With DFT (r2SCAN), we obtain for In7P3AsSb3 [Cm] a unit-cell parameter a of 7.604 Å, a unit cell dimension b of 4.390 Å and a cell parameter along the c axis of 25.34 Å. Calculations on a HfPdSb(0 1 0) slab [Pnma] (10.9 Å film) with hybrid DFT (HSE06) yield a calculated band-gap energy of 0.00 eV. Calculations on a neutral Cu-on-Mg antisite defect in MgLaCuZn [F-43m] (32-atom cell, from the pure elements) with PET-MAD-S 1.6 (machine-learned potential) yield an E_form of 1.00 eV. With DFT (r2SCAN), we obtain for substitutional Ga on the Zn site in ScPt6Zn [P4/mmm] (1 in 4) an average DOS within approximately ±0.4 eV of the Fermi level of 0.625 states/eV per atom. Calculations on substitutional Hf on the Ti site (site 1 of 2) in Ti2MoC3 [Pnma] (1 in 16) with DFT (r2SCAN) yield a unit-cell parameter a of 6.147 Å, a unit cell dimension b of 4.348 Å, a cell parameter along the c axis of 9.212 Å, a mean dopant–neighbour distance over the 6 closest atoms of 2.221 Å and a volumetric strain based on volume per atom of 1.089 %. Calculations on Zn substituting for Pd (next to 4 Ag and 8 Pd) in Pd3Ag [Cmmm] (1 in 27) with r²SCAN+D3(BJ) yield an average DOS within approximately ±0.4 eV of the Fermi level of 0.905 states/eV per atom. With r²SCAN+SOC, we obtain for YAlSi2 [P-3m1] an average DOS within approximately ±0.2 eV of the Fermi level of 0.271 states/eV per atom. Calculations on substitutional Nb on the Hf site (site 3 of 3) in ordered Hf0.75Ti0.25O2 [Pm] (1 in 12) with DFT (r2SCAN) yield a net magnetic moment of the simulation cell (spin only) of 1 μ_B and a maximum atom-resolved spin moment of 0.486 μ_B. Calculations on substitutional Zn on the Pt site (site 2 of 4) in Zr2NbPt9 [P4/mmm] (1 in 18) with hybrid DFT (HSE06) yield an energy of substitution of 2.05 eV. Calculations on a Co2ZnAl3(1 0 1) slab [P4/mmm] (10.9 Å film) with hybrid DFT (HSE06) (remark: doubtful: it includes the strain energy of another functional's geometry) yield a surface energy σ of 1.72 J m-2. With r²SCAN+rVV10, we obtain for IrCo2NiGa4 [R-3m] (remark: doubtful: it includes the strain energy of another functional's geometry) an E_f of -0.32 eV atom⁻¹. With MACE-MPA-0 (machine-learned potential), we obtain for Cu2HfS2Se [C2/m] a GH of 19.95 GPa, a Young's modulus E in the Hill approximation of 51.95 GPa, a Voigt-Reuss-Hill Poisson ratio ν_VRH of 0.302, an isotropic aggregate VP of 3.398 km s⁻¹, a vt (polycrystal) of 1.811 km s⁻¹ and a θD from elastic constants of 220.4 K. Calculations on an ultrathin sheet of ZrBrCl [P21/m] (1 layer) with HSE03 yield an electron affinity χ of 3.86 eV. Calculations on an ultrathin sheet of AcFBrI [R3m] (3 layers) with HSEsol (remark: doubtful) yield an ionization energy of 7.15 eV. Calculations on Ti4NbGa3 [I4/mcm] with SevenNet-l3i5 (machine-learned potential) yield an elastic stiffness constant C44 of 18.53 GPa, a Voigt-Reuss-Hill Poisson ratio ν_VRH of 0.364, an isotropic aggregate VP of 5.043 km s⁻¹, a vt (polycrystal) of 2.334 km s⁻¹ and a θD from elastic constants of 306.3 K. With DFT (PBEsol), we obtain for Y3As2Bi [P-3m1] an average DOS within approximately ±0.4 eV of the Fermi level of 0.236 states/eV per atom. With DFT (r2SCAN), we obtain for a neutral S vacancy (site 3 of 5) in Cd4Zn3S5Te2 [R3m] (42-atom cell, from the pure elements) an E_form of 3.04 eV. Calculations on a neutral Al-on-C antisite defect (next to 6 Ti) in Ti3WAl2C2 [P3m1] (32-atom cell) with mBEEF yield an average DOS within approximately ±0.4 eV of the Fermi level of 0.440 states/eV per atom. Calculations on a HfWO4(1 0 0) slab [P4/nmm] (7.1 Å film) with DFT (r2SCAN) yield a mean nearest-neighbour (NN) spacing of 2.007 Å, an extent of the slab's atomic coordinates along the surface normal of 5.972 Å and a minimum atomic pair distance r_min of 1.960 Å. Calculations on a NbCu2(11-20) slab [P6/mmm] (4.2 Å film) with DFT (r2SCAN) yield an electron work function of 4.62 eV. Calculations on a neutral vacant As site (site 5 of 6) in Al7As6Sb [R3m] (42-atom cell, from the pure elements) with DFT (r2SCAN) yield an E_form of 4.62 eV. Calculations on LiRuO3 [R-3c] with DFT (PBEsol) (remark: without LO-TO splitting) yield an ω_max(Γ) of 695 cm⁻¹. Calculations on substitutional Ta on the Zr site in Zr2AgS4 [I41/amd] (1 in 8) with mBEEF yield an average DOS within approximately ±0.4 eV of the Fermi level of 0.342 states/eV per atom. Calculations on Rh substituting for Au in Au [Im-3m] (1 in 32) with WC yield an average DOS within approximately ±0.4 eV of the Fermi level of 0.356 states/eV per atom.